Calculated properties

r2SCAN+rVV10 gives the thallium uranium selenide Tl2U2Se5 (Cmce) a mean Bader charge (Tl) of 0.58 e, a mean Bader charge (U) of 1.92 e and a mean Bader charge (Se) of -1.00 e. r2SCAN+rVV10 predicts that intermetallic Ca2Rh (I4/mmm) has a mean Bader charge (Ca) of 1.12 e and a mean Bader charge (Rh) of -2.24 e. r2SCAN+rVV10 predicts that Sn3As2Te6 (P-3) has a mean Bader charge (Sn) of 0.73 e, a mean Bader charge (As) of 0.08 e and a mean Bader charge (Te) of -0.39 e. r2SCAN gives Ti2Fe3Ge2 (R3m) a mean Bader charge (Ti) of 1.32 e, a mean Bader charge (Fe) of -0.49 e and a mean Bader charge (Ge) of -0.59 e. r2SCAN gives La2HfFe9 (R-3m) a mean Bader charge (La) of 0.91 e, a mean Bader charge (Hf) of 1.54 e and a mean Bader charge (Fe) of -0.37 e. r2SCAN+rVV10 gives the potassium lanthanum iodide KLaI4 (P2/m) a mean Bader charge (K) of 0.82 e, a mean Bader charge (La) of 1.90 e and a mean Bader charge (I) of -0.68 e. r2SCAN+U gives Ca2MgCr2O8·2H2O (P-1) a mean Bader charge (Ca) of 1.65 e, a mean Bader charge (Mg) of 1.77 e, a mean Bader charge (Cr) of 2.10 e, a mean Bader charge (O) of -1.18 e and a mean Bader charge (H) of 0.65 e. r2SCAN+rVV10 predicts that BiYbCa2Na3Sb2 (Amm2) has a mean Bader charge (Na) of 0.77 e, a mean Bader charge (Ca) of 1.40 e, a mean Bader charge (Yb) of 1.31 e, a mean Bader charge (Bi) of -2.13 e and a mean Bader charge (Sb) of -2.14 e. r2SCAN predicts that Ca2FeZnN (P4/mmm) has a mean Bader charge (Ca) of 1.34 e, a mean Bader charge (Fe) of 0.18 e, a mean Bader charge (Zn) of -1.17 e and a mean Bader charge (N) of -1.70 e. r2SCAN gives the sodium tin oxide Na2SnO3 (C2/c) a mean Bader charge (Na) of 0.86 e, a mean Bader charge (Sn) of 2.47 e and a mean Bader charge (O) of -1.40 e. r2SCAN+rVV10 predicts that TlSbP2S6 (P21) has a mean Bader charge (Tl) of 0.68 e, a mean Bader charge (Sb) of 1.32 e, a mean Bader charge (P) of 1.37 e and a mean Bader charge (S) of -0.79 e. r2SCAN predicts that the magnesium palladium platinum oxide MgPdPt2O6 (Cmmm) has a mean Bader charge (Mg) of 1.77 e, a mean Bader charge (Pd) of 0.95 e, a mean Bader charge (Pt) of 1.60 e and a mean Bader charge (O) of -0.99 e. r2SCAN predicts that La6CS5 (C2/m) has a mean Bader charge (La) of 1.62 e, a mean Bader charge (C) of -2.14 e and a mean Bader charge (S) of -1.51 e. r2SCAN gives KNaCu2Se2 (P-3m1) a mean Bader charge (K) of 0.78 e, a mean Bader charge (Na) of 0.85 e, a mean Bader charge (Cu) of 0.20 e and a mean Bader charge (Se) of -1.02 e. r2SCAN gives the platinum copper silicide Pt6Cu5Si (Cmmm) a mean Bader charge (Pt) of -0.55 e, a mean Bader charge (Cu) of 0.39 e and a mean Bader charge (Si) of 1.32 e. r2SCAN+U+rVV10 gives the calcium iron chloride CaFe2Cl6 (C2/m) a mean Bader charge (Ca) of 1.58 e, a mean Bader charge (Fe) of 1.36 e and a mean Bader charge (Cl) of -0.72 e. r2SCAN+U gives RbKUBr6 (P-31c) a mean Bader charge (Rb) of 0.88 e, a mean Bader charge (K) of 0.86 e, a mean Bader charge (U) of 2.28 e and a mean Bader charge (Br) of -0.67 e. r2SCAN gives intermetallic ScMgAgSn (Pmmm) a mean Bader charge (Sc) of 1.43 e, a mean Bader charge (Mg) of 1.48 e, a mean Bader charge (Ag) of -1.35 e and a mean Bader charge (Sn) of -1.55 e. r2SCAN gives Nb2TiBi2PbSrO12 (I4mm) a mean Bader charge (Sr) of 1.64 e, a mean Bader charge (Pb) of 1.46 e, a mean Bader charge (Bi) of 1.99 e, a mean Bader charge (Ti) of 2.34 e, a mean Bader charge (Nb) of 2.88 e and a mean Bader charge (O) of -1.26 e. r2SCAN+U gives the calcium vanadium oxide Ca2V3O8 (C2/m) a mean Bader charge (Ca) of 1.63 e, a mean Bader charge (V) of 2.19 e and a mean Bader charge (O) of -1.23 e. r2SCAN predicts that VLi2TeO6 (Pnn2) has a mean Bader charge (Li) of 0.91 e, a mean Bader charge (V) of 2.23 e, a mean Bader charge (Te) of 3.42 e and a mean Bader charge (O) of -1.24 e. r2SCAN predicts that intermetallic Sr2Au4InAl3 (P-4m2) has a mean Bader charge (Sr) of 1.43 e, a mean Bader charge (Au) of -1.89 e, a mean Bader charge (In) of 0.31 e and a mean Bader charge (Al) of 1.46 e. r2SCAN+rVV10 gives the rubidium yttrium bismuth sulfide Rb2YBiS4 (P2/m) a mean Bader charge (Rb) of 0.80 e, a mean Bader charge (Y) of 2.04 e, a mean Bader charge (Bi) of 1.39 e and a mean Bader charge (S) of -1.26 e. r2SCAN+rVV10 predicts that HgGaPaCl6 (P-31c) has a mean Bader charge (Hg) of 0.08 e, a mean Bader charge (Ga) of 0.80 e, a mean Bader charge (Pa) of 2.63 e and a mean Bader charge (Cl) of -0.59 e. r2SCAN+rVV10 predicts that Rb3Y3NpTe8 (R-3m) has a mean Bader charge (Rb) of 0.79 e, a mean Bader charge (Y) of 1.88 e, a mean Bader charge (Np) of 1.74 e and a mean Bader charge (Te) of -1.22 e. r2SCAN predicts that the barium rhodium ruthenium oxide Ba20RhRu11O48 (Pm) has a mean Bader charge (Ba) of 1.61 e, a mean Bader charge (Rh) of 1.32 e, a mean Bader charge (Ru) of 1.92 e and a mean Bader charge (O) of -1.14 e. r2SCAN gives BiBaO2Cl (Cmcm) a mean Bader charge (Ba) of 1.61 e, a mean Bader charge (Bi) of 1.79 e, a mean Bader charge (O) of -1.28 e and a mean Bader charge (Cl) of -0.84 e. r2SCAN gives the lanthanum magnesium palladium phosphide LaMgPd2P2 (P-3m1) a mean Bader charge (La) of 1.65 e, a mean Bader charge (Mg) of 1.65 e, a mean Bader charge (Pd) of -0.67 e and a mean Bader charge (P) of -0.98 e. r2SCAN predicts that the strontium gold germanide SrAuGe (Pmmm) has a mean Bader charge (Sr) of 1.45 e, a mean Bader charge (Au) of -0.96 e and a mean Bader charge (Ge) of -0.48 e. r2SCAN+rVV10 gives Sr4SbS2 (Cmcm) a mean Bader charge (Sr) of 1.39 e, a mean Bader charge (Sb) of -2.06 e and a mean Bader charge (S) of -1.57 e. r2SCAN gives La2CuScS5 (Pnma) a mean Bader charge (La) of 1.91 e, a mean Bader charge (Cu) of 0.48 e, a mean Bader charge (Sc) of 1.88 e and a mean Bader charge (S) of -1.24 e. r2SCAN gives intermetallic Mg2AuSn (P4/mmm) a mean Bader charge (Mg) of 1.57 e, a mean Bader charge (Au) of -2.03 e and a mean Bader charge (Sn) of -1.11 e.